carbon disulfide in No. 205; DD-r²SCANH; calculated min. direct gap 6.259 eV
ZrCaN2 in No. 166, under 12 GPa; DFT-HSE06; calculated min. direct gap 1.983 eV
BaScAgSe3 in Cmcm; DFT-r2SCAN; calculated min. direct gap 1.425 eV
cadmium hexafluorozirconate in No. 225; DD-RSH-CAM; calculated min. direct gap 13.23 eV
Sr3Ca3PbS8 in R-3m; rev-vdW-DF2; calculated min. direct gap 0.210 eV
ZnNaSeH in No. 166, (11-20) in-plane biaxial strain of +0.75%; M06-SX; calculated min. direct gap 3.655 eV
Cs2LiAlCl6 in Fm-3m, at 1 GPa; HSE12s; calculated min. direct gap 5.630 eV
aluminum phosphate in No. 65, using the AlAsO4 cell parameters; DFT-HSE06; calculated min. direct gap 3.757 eV
CaMg3Se4 in Cm, -1.2% uniaxial strain along [010]; DFT-HSE06; calculated min. direct gap 3.547 eV
Ag2TeI4 in No. 87, (100) in-plane biaxial strain of +0.8%; WC; calculated min. direct gap 1.564 eV
GaTaO4 in Cmmm, +1% uniaxial strain along [100]; DD-r²SCANH; calculated min. direct gap 4.106 eV
Sr2ZnO2Br2 in C2/m, -1% biaxial strain in the (100) plane; DFT-HSE06; calculated min. direct gap 5.203 eV